Calculated properties

We ran PBE0 on Hg4Be2TeSe5 [Cm] and found that its computed smallest direct gap is 1.710 eV. When AlVO4 [C2/m] is calculated with SOGGA11 (remark: doubtful), the mean electron effective mass is 4.70 electron masses. We ran r2SCAN meta-GGA on NaK3Rb2Cs2S4 [Fmm2] and found that its computed band gap is 2.74 eV. We ran DFT (PBEsol) on Cd3ZnSb4P4 [P1] and found that its bulk modulus is 40 GPa. When PdCaAs [P-6m2] is calculated with DFT (PBEsol), the formation energy is -0.96 eV per atom. When Cu4BaAs2 [Cmmm] is calculated with r2SCAN meta-GGA, the lattice constant a is 4.086 Å, the lattice constant b is 15.34 Å, the lattice constant c is 4.124 Å, the density is 6.958 g/cm³, the mean distance to the nearest neighbour is 2.546 Å and the shortest distance from Ba to its first shell of neighbours is 3.434 Å. We ran DFT (PBEsol) on Sr2IrGe [R3m] (on the lattice of Sr2NiGe) and found that its resistivity at 300 K is 44.5 μΩ cm. When TlPbCsCl6 [P312] (-1% biaxial strain in the (11-20) plane) is calculated with HISS, the computed smallest direct gap is 3.657 eV.